DFT results

Q: What does ωB97X-D3(BJ) give for gaseous PH2Cl⁻ (doublet, anion of: chlorophosphine)?
A: The centre-to-ligand P–H distance is 1.417 Å, the P–Cl distance is 2.845 Å, the smallest Cl–P–H bond angle is 83 °, the max. bond angle Cl-P-H is 84 ° and the H–P–H interatomic angle is 93 °.

Q: What does r2SCAN+rVV10 give for adsorption structure of SiCl4 on bare, non-hydroxylated m-WO3(001) (adsorbed without dissociation, 0.92/nm²)?
A: The net Bader charge of the adsorbate is 0.05 e and the vacuum level shift upon adsorption is -0.37 eV.

Task: estimate the HSE06 (partly with r2SCAN force constants) + T-matrix and Boltzmann transport result for substitutional Na on the C site in 3C-CSi (F-43m) (q = +3, Na relaxed off-site, no electron–phonon scattering, defect density 1e20 cm⁻³) (remark: the same calculation in r2SCAN missed its lab check on dopants that give free carriers; the defect's scattering is probably a little low; from a small supercell, whose images affect the defect strongly; rough, as an atom is too loosely held to be harmonic).
Answer: lattice thermal conductivity reduction at 300 K 77 % and increase in inverse thermal conductivity at 300 K 6.1 m K/kW

Q: What does PBE0-D3(BJ) give for gaseous GaH2(SMe)?
A: The total dipole moment is 1.42 D, the highest occupied molecular orbital (HOMO) energy is -7.12 eV, the calculated ε_LUMO − ε_HOMO is 5.74 eV, the zero-point energy (ZPE) is 138.1 kJ mol⁻¹, the S⦵(298 K) is 318 J/(mol K) and the strongest IR band position (harmonic) is 2022 cm^-1.

Task: estimate the r2SCAN ΔSCF on HSE06 geometries result for an N atom (bonded to 1 H at 1.02 Å and 2 Si at 1.70 to 1.72 Å; at the interface) in a stack of Si3N4 on Si(001) (remark: atoms' shifts narrowly missed their lab check; one small model of the interface).
Answer: nitrogen 1s binding energy minus its average over the interior of the amorphous Si3N4 layer -0.48 eV

Task: estimate the HSE result for an interstitial Co atom in wurtzite GaN (charge +2, spin 3/2, about C3v symmetry, nucleus: Ga with 4 N at 1.94 to 1.98 Å, 3.82 Å from the atom with the most spin, mean of 3 alike).
Answer: ⁶⁹Ga quadrupolar coupling constant CQ 9.10 MHz, nuclear quadrupole coupling asymmetry η 0.55, ∫(ρ↑ − ρ↓) dV over the atom's Voronoi cell 0.002 electrons and p-orbital spin population in the atom's PAW sphere 0.001 electrons

Task: estimate the r2SCAN on r2SCAN+rVV10 geometries result for a surface Mo atom (bonded to O and 10 Mo, and to N of the adsorbate; 1.0 Å below the adsorbate-free surface's top heavy atom) beside the adsorbed product of the step SiMe3(NMe2) → SiMe3* + NMe2* on Mo(110)-(2×1) with 0.5 ML of O in threefold hollow sites (adsorbed at an areal density of 0.89/nm²) (remark: the product may have lower forms).
Answer: Bader effective charge of molybdenum in the ground state 0.64 e and Bader charge of Mo with the core hole (hole charge included) 0.19 e

Task: estimate the r2SCAN+rVV10 result for monoclinic (P21/c) ZrO2 with Ga on 3.12% of the cation sites and Ta on 3.12% of the cation sites (stress-free, one quasi-random Zr30GaTaO64 cell) (remark: not checked against measurements).
Answer: VRH bulk modulus 171 GPa and Hill shear modulus, GH 90 GPa

Q: What does HSE give for Mg on Zn's site next to a vacancy of Zn in wurtzite ZnO (P63mc) (charge 0, spin 1, about C1 symmetry, nucleus: Zn with 4 O at 1.93 to 2.01 Å, 3.97 Å from the atom with the most spin) (remark: the isotropic part lacks core polarization)?
A: The isotropic part of the zinc-67 hyperfine coupling is -9.06 MHz and the ⁶⁷Zn dipolar hyperfine coupling T (A∥ = a_iso + 2T) is 1.09 MHz.

Task: estimate the optB88-vdW//rev-vdW-DF2 result for the CH3OH* → CH3* + OH* step on the ScSi(010) slab with Sc and Si in its terminating layer (bulk axis order c < a < b) (remark: the same calculation in rev-vdW-DF2 missed its lab check; the program warned about an electronic state).
Answer: barrier height from the adsorbed reactant to the transition state 0.78 eV

Q: What does PBEsol + transition-state theory with r2SCAN vibrations give for the Si adatom on Ni/Si-terminated fluorite NiSi2(110) (ideal truncation of the bulk crystal) (remark: the same calculation in r2SCAN missed its lab check on pure metals' adatoms; this ideal face wouldn't be stable in equilibrium)?
A: The log10[Dd (cm²/s)] along [-110] at T = 300 °C is -7.5.

Q: What does PBE0-D3(BJ)//ωB97X-D3(BJ) give for the homogeneous gas reaction in which TaCl5 and SiH(CH3)3 swap ligands to yield TaHCl4 and SiCl(CH3)3 (remark: not checked against measurements)?
A: The enthalpic barrier at 298 K from infinitely separated reactants along the singlet reaction path is 40.7 kJ mol⁻¹.

Q: What does r2SCAN on r2SCAN+rVV10 geometries give for one CO molecule in organosilicate glass (SiCOH) with one methyl group to three Si (modelled as Si30C10O55H30) (at one cell's bottleneck, centred 0.71 Å from the nearest atom of the undisturbed glass, closest contact C to H 2.41 Å) (remark: not checked against measurements; the glass is a bond-switching model; the gas only turns or shifts at the saddle; a lower path may be missing)?
A: The energy barrier for permeation from the gas phase to the highest saddle point on the most favourable path through the glass is 0.70 eV and the ETS − E_min for diffusion (TS: highest point of the easiest path through the glass, min: lowest-energy site) is 0.76 eV.

Task: estimate the ωB97M-V/SMD//B3LYP-D4 with 12 explicit outer waters plus a DLPNO-CCSD(T) correction found without them result for the aqueous equilibrium [SnF5(H2O)]⁻ + F⁻ ⇌ [SnF6]²⁻ + H2O (remark: the same calculation in ωB97M-V/SMD missed its lab check; the method's mean absolute error on like measurements is 2.3 log units).
Answer: log K for binding at 25 °C 2.0

Task: estimate the rev-vdW-DF2 result for the O-transfer step from adsorbed OSiO to the Rh(111) surface, OSiO* → SiO* + O*.
Answer: Si-O bond length in the transition state (breaking bond) 2.17 Å, ν_imag of the transition state (magnitude, slab frozen) 211 cm^-1, net Bader charge of the adsorbate at the transition state -0.26 e and ZPE correction to the forward barrier -0.03 eV

Task: estimate the r²SCAN result for an interstitial Li atom in wurtzite AlN.
Answer: Bader charge of the Li atom in charge state +1 0.84 e